Calculated properties

ScCu2Si (001) (Cmcm) (6.3 Å thick film) was studied in r²SCAN+D3(BJ)-ATM (remark: doubtful: it includes the strain energy of another functional's geometry), where its surface energy equals 2.1 J/m².

Within MACE-MPA-0 (machine-learned potential), Heusler TiFe2Al (110) (6.1 Å thick film) is found to have a surface energy of 2.3 J/m².

Within DFT-r2SCAN, Mg3Y3AuCu2 (10-10) (P-62m) (12.8 Å thick film) is found to have a surface energy of 1.3 J/m².

Sr2AgBi (110) (Fm-3m) (5.6 Å thick film) was studied in DFT-PBEsol, where its surface energy equals 0.6 J/m².

The (100) surface of CaPt2GaSi (P4/nmm) (4.1 Å film) was studied in HSE12s (remark: doubtful: it includes the strain energy of another functional's geometry), where its surface energy equals 1.1 J/m².

Within HSE12s, the (010) surface of Sr2CaAu (Pnma) (10.3 Å film) (remark: doubtful: it includes the strain energy of another functional's geometry) is found to have a surface energy of 0.4 J/m².

In2Sn5 (100) (Immm) (8.4 Å thick film) was studied in DFT-HSE06 (remark: doubtful: it includes the strain energy of another functional's geometry), where its surface energy equals 0.3 J/m².

Ta2Nb4CN5 (100) (C2/m) (5.6 Å thick film) was studied in DFT-HSE06 (remark: doubtful: it includes the strain energy of another functional's geometry), where its surface energy equals 2.7 J/m².

Within vdW-DF3-opt2, the (100) surface of Zn2ZrF8 (C2/m) (9.4 Å film) (remark: doubtful: it includes the strain energy of another functional's geometry) is found to have a surface energy of 0.4 J/m².

The (100) surface of Co2Pt (C2/m) (7.7 Å film) was studied in DFT-r2SCAN, where its surface energy equals 2.2 J/m².

The (010) surface of Cd3Se2Te (Imm2) (19.8 Å film) was studied in DFT-HSE06, where its surface energy equals 0.3 J/m².

The (11-20) surface of Sc4GaC2Bi (P-6m2) (8.4 Å film) was studied in r²SCAN+D3(BJ), where its surface energy equals 1.6 J/m².

MnFe3PtNi3 (010) (Imm2) (9.0 Å thick film) was studied in MACE-MPA-0 (machine-learned potential), where its surface energy equals 2.3 J/m².

Within PET-OMat-S (machine-learned potential), orthorhombic Pt3Si (100) (13.8 Å thick film) is found to have a surface energy of 1.5 J/m².

Within DFT-PBEsol, La6RhSn2 (10-10) (P-62m) (14.7 Å thick film) is found to have a surface energy of 1.0 J/m².

beta-SrHN (001) (11.1 Å thick film) was studied in DFT-HSE06, where its surface energy equals 0.4 J/m².

L12-ordered AgCu3 (111) (4.3 Å thick film) was studied in r²SCAN+rVV10 (remark: doubtful: it includes the strain energy of another functional's geometry), where its surface energy equals 1.5 J/m².

Mn2Co3Ge (10-10) (P-3m1) (10.4 Å thick film) was studied in DFT-HSE06 (remark: doubtful: it includes the strain energy of another functional's geometry), where its surface energy equals 1.9 J/m².

Within r²SCAN+rVV10, TlCoBiCl6 (11-20) (P312) (6.7 Å thick film) (remark: doubtful: it includes the strain energy of another functional's geometry) is found to have a surface energy of 0.1 J/m².

The (0001) surface of Ca3Mg4 (P63/m) (8.2 Å film) was studied in DFT-r2SCAN, where its surface energy equals 0.6 J/m².

Within mBEEF, ThCd2 (10-11) (P6/mmm) (8.0 Å thick film) (remark: doubtful: it includes the strain energy of another functional's geometry) is found to have a surface energy of 0.9 J/m².

Within PET-OMat-S (machine-learned potential), La2Rh2Ga (110) (Cmce) (10.1 Å thick film) is found to have a surface energy of 1.0 J/m².

Ca2Ag (101) (I4/mcm) (12.2 Å thick film) was studied in DFT-HSE06 (remark: doubtful: it includes the strain energy of another functional's geometry), where its surface energy equals 0.5 J/m².

TaFe2Pt (100) (I-4m2) (5.6 Å thick film) was studied in DFT-r2SCAN (remark: doubtful: it includes the strain energy of another functional's geometry), where its surface energy equals 2.7 J/m².

Within MS1, YNbSn (100) (P4/nmm) (10.4 Å thick film) (remark: doubtful: it includes the strain energy of another functional's geometry) is found to have a surface energy of 1.6 J/m².

Within DFT-r2SCAN, PdBiAs (001) (P213) (6.3 Å thick film) is found to have a surface energy of 0.6 J/m².

Tl2HgSe2 (010) (Pbam) (11.4 Å thick film) was studied in DFT-PBEsol, where its surface energy equals 0.3 J/m².

Within r²SCAN+rVV10, the (001) surface of Ni2PtF8 (C2/m) (8.3 Å film) (remark: not the ground state; doubtful: it includes the strain energy of another functional's geometry) is found to have a surface energy of 0.4 J/m².

Within PET-OMat-S (machine-learned potential), Ru2Rh2NiAl5 (110) (P4mm) (6.3 Å thick film) is found to have a surface energy of 1.9 J/m².

Within HSE12s, CaBi2O4 (110) (Fdd2) (8.2 Å thick film) (remark: doubtful: it includes the strain energy of another functional's geometry) is found to have a surface energy of 0.1 J/m².

Hf4GaSnN2 (11-20) (P-6m2) (8.0 Å thick film) was studied in PET-OMAD-S (machine-learned potential), where its surface energy equals 1.8 J/m².

Within optB86b-vdW, PtGaGe (110) (F-43m) (10.5 Å thick film) (remark: doubtful: it includes the strain energy of another functional's geometry) is found to have a surface energy of 1.1 J/m².